First-principles data

Compound & Symmetry & Case & Theory & Formation energy [eV/atom] & expt. \\
\hline
Y5Si3 & I4/mcm & - & r2SCAN & -0.7 & - \\
LaRuIrSi2 & No. 119 & - & r2SCAN & -1.1 & - \\
LiMnPd14S16 & No. 8 & - & r2SCAN & -0.5 & - \\
Ta2W6CoAl & No. 123 & - & r2SCAN & 0.0 & - \\
CaZn(CO3)2 & No. 81 & - & PBE0 & -1.9 & - \\
BaAc2O4 & No. 122 & - & r2SCAN & -3.3 & - \\
CaAgP & No. 194 & - & PBEsol & -0.8 & - \\
RbYGeO4 & No. 62 & - & r2SCAN+rVV10 & -2.6 & - \\
MnI2 & P-3m1 & - & r2SCAN+rVV10 & -0.8 & formation enthalpy -59.3 kcal/mol, or -0.857 eV/atom (298 K) \\
MgSnGeO4 & No. 62 & NM calculation & r2SCAN+rVV10 & -2.0 & - \\
LaV3O9 & No. 176 & - & r2SCAN & -2.8 & - \\
Hf12Re5Os4Au5 & No. 65 & - & r2SCAN & -0.6 & - \\
RaMn4FeGe2Sb & No. 123 & - & r2SCAN & -0.3 & - \\
GaF & No. 129 & - & r2SCAN & -1.6 & - \\
BaCu2SnSeS3 & Ama2 & - & r2SCAN & -0.9 & - \\
Sc6TeO12 & No. 148 & - & HSEsol & -3.3 & - \\
Li12Zr4Nb4Te7SeO48 & No. 1 & - & r2SCANh & -2.1 & - \\
CsMg4Sb2O6F7 & P312 & - & r2SCAN & -2.8 & - \\
YMgScO4 & No. 62 & - & r2SCAN & -3.5 & - \\
Sc4Ti4Nb8C12ON4 & Cm & no spin & r2SCAN & -1.1 & - \\
Pt2ZrIn & No. 194 & - & r2SCAN & -1.0 & - \\
Sr2TeBr2 & No. 164 & - & r2SCAN+rVV10 & -2.2 & - \\
TaNF2 & No. 63 & - & r2SCAN+rVV10 & -2.4 & - \\
NaSbTe2 & C2/c & - & r2SCAN+rVV10 & -0.5 & - \\
Ba2CoNi3Si4 & No. 115 & - & PBEsol & -0.5 & - \\
Cs3Li2SiSe2 & No. 111 & - & r2SCAN+rVV10 & -1.1 & - \\
Pd3CdB & No. 221 & - & r2SCAN & -0.3 & - \\
InGaAs2 & Pna21 & - & r2SCAN & -0.4 & - \\
Ir9Zn5GaSi3 & No. 38 & - & r2SCAN & -0.4 & - \\
Nb3N5 & No. 63 & - & r2SCAN & -1.1 & - \\
Ba4CaGa2Bi & No. 140 & - & r2SCAN & -0.6 & - \\
Zr2AgZn & No. 225 & - & r2SCAN & -0.1 & - \\